{"formula": "rhombohedral Bi2Se2S", "sg": "No. 166", "xc": "HSE06 with spin-orbit coupling", "minimum direct gap minus fundamental gap from HSE06 with spin-orbit coupling [eV]": 0.00, "HSE06 band gap reduction due to spin-orbit coupling [eV]": 0.68}
{"formula": "trigonal indium(II) selenide (InSe)", "sg": "No. 164", "xc": "HSE06 with spin-orbit coupling", "minimum direct gap minus fundamental gap from HSE06 with spin-orbit coupling [eV]": 0.00, "HSE06 band gap reduction due to spin-orbit coupling [eV]": 0.03}
{"formula": "chalcopyrite ZnSiAs2", "sg": "I-42d", "xc": "HSE06 with spin-orbit coupling", "minimum direct gap minus fundamental gap from HSE06 with spin-orbit coupling [eV]": 0.00, "HSE06 band gap reduction due to spin-orbit coupling [eV]": 0.07}
{"formula": "chalcopyrite InGaP2", "sg": "No. 122", "xc": "HSE06 with spin-orbit coupling", "minimum direct gap minus fundamental gap from HSE06 with spin-orbit coupling [eV]": 0.00, "HSE06 band gap reduction due to spin-orbit coupling [eV]": 0.03}
{"formula": "Na3Bi(BO3)2", "sg": "P21/c", "xc": "HSE06 with spin-orbit coupling", "minimum direct gap minus fundamental gap from HSE06 with spin-orbit coupling [eV]": 0.00, "HSE06 band gap reduction due to spin-orbit coupling [eV]": 0.72}
{"formula": "LiCuIn2S4", "sg": "I-4", "xc": "HSE06 with spin-orbit coupling", "minimum direct gap minus fundamental gap from HSE06 with spin-orbit coupling [eV]": 0.00, "HSE06 band gap reduction due to spin-orbit coupling [eV]": 0.01}
{"formula": "trigonal CuGeSbI3", "sg": "No. 164", "xc": "HSE06 with spin-orbit coupling", "minimum direct gap minus fundamental gap from HSE06 with spin-orbit coupling [eV]": 0.00, "HSE06 band gap reduction due to spin-orbit coupling [eV]": 0.21}
{"formula": "CsRbPbS3", "sg": "P-1", "xc": "HSE06 with spin-orbit coupling", "minimum direct gap minus fundamental gap from HSE06 with spin-orbit coupling [eV]": 0.00, "HSE06 band gap reduction due to spin-orbit coupling [eV]": -0.01}
{"formula": "monoclinic InSeS", "sg": "No. 14", "xc": "HSE06 with spin-orbit coupling", "minimum direct gap minus fundamental gap from HSE06 with spin-orbit coupling [eV]": 0.31, "HSE06 band gap reduction due to spin-orbit coupling [eV]": 0.04}
{"formula": "tetragonal Sr4Bi2O", "sg": "No. 139", "xc": "HSE06 with spin-orbit coupling", "minimum direct gap minus fundamental gap from HSE06 with spin-orbit coupling [eV]": 0.00, "HSE06 band gap reduction due to spin-orbit coupling [eV]": 0.46}
{"formula": "tetragonal Cu2MgTiTe4", "sg": "No. 111", "xc": "HSE06 with spin-orbit coupling", "minimum direct gap minus fundamental gap from HSE06 with spin-orbit coupling [eV]": 0.23, "HSE06 band gap reduction due to spin-orbit coupling [eV]": 0.04}
{"formula": "AgScTe2", "sg": "P3m1", "xc": "HSE06 with spin-orbit coupling", "minimum direct gap minus fundamental gap from HSE06 with spin-orbit coupling [eV]": 0.55, "HSE06 band gap reduction due to spin-orbit coupling [eV]": 0.31}
{"formula": "trigonal Ni2Hf3S6", "sg": "No. 157", "xc": "HSE06 with spin-orbit coupling", "minimum direct gap minus fundamental gap from HSE06 with spin-orbit coupling [eV]": 0.69, "HSE06 band gap reduction due to spin-orbit coupling [eV]": 0.01}
{"formula": "BiSbSe3", "sg": "R3m", "xc": "HSE06 with spin-orbit coupling", "minimum direct gap minus fundamental gap from HSE06 with spin-orbit coupling [eV]": 0.00, "HSE06 band gap reduction due to spin-orbit coupling [eV]": 0.43}
{"formula": "SrSnAs2", "sg": "I4/mcm", "xc": "HSE06 with spin-orbit coupling", "minimum direct gap minus fundamental gap from HSE06 with spin-orbit coupling [eV]": 0.67, "HSE06 band gap reduction due to spin-orbit coupling [eV]": 0.02}
{"formula": "rhombohedral Na2Pb2TeSe2", "sg": "No. 166", "xc": "HSE06 with spin-orbit coupling", "minimum direct gap minus fundamental gap from HSE06 with spin-orbit coupling [eV]": 0.00, "HSE06 band gap reduction due to spin-orbit coupling [eV]": 0.66}